First-principles data

formula, space group, case, method, remark, result, observed
rhombohedral Sb2Se3, R-3m, "ultrathin sheet, 3-layer", PBE+D4, -, EA 4.93 eV, Sb2Se3 (Pnma): electron affinity 4.15 eV
C, -, "substitutional N dopant in a sheet, 1 in every 32 substituted", DFT (PBE), "doubtful: the moment doesn't fit the electron count, so bands are partly filled on this k-mesh", total magnetic moment per cell 0.556 Bohr magnetons; maximum site-projected spin moment 0.050 Bohr magnetons, -
TaP (11-20) surface, P-6m2, film 13.1 angstroms in thickness, SCAN, doubtful: it includes the strain energy of another functional's geometry, specific surface energy 2.76 J m-2, -
InGaAlN3, Cm, "Pb-on-In substitution (site 2 of 2), 1 in every 4 substituted", DFT (PBE), -, a-axis lattice constant 17.21 Å; cell parameter along the b axis 3.303 Å; lattice parameter c 5.805 Å; mean distance between the dopant and its 4 nearest neighbours 2.235 Å; atomic volume change ΔΩ/Ω0 2.041 %, -
CoNi2Si6 (100) surface, I4/mmm, film 7.6 angstroms in thickness, DFT (r2SCAN), -, work function 4.99 eV, -
MgZn2O3, Pmm2, -, DFT (r2SCAN), -, a-axis lattice constant 3.232 Å; cell parameter along the b axis 9.681 Å; lattice parameter c 4.526 Å, -
HfZr2TiO8, I-4, "neutral vacancy on the O sublattice (3-fold site), 24-atom supercell", hybrid DFT (HSE06), -, theoretical largest eigenvalue gap in the neighborhood of the Fermi level 3.027 eV; theoretical occupied-unoccupied gap 1.403 eV, -
InAs, -, "(110) film, about 9 Å thick, with P for the outermost As", HSE06@PBE, -, VBM depth below vacuum 5.45 eV, -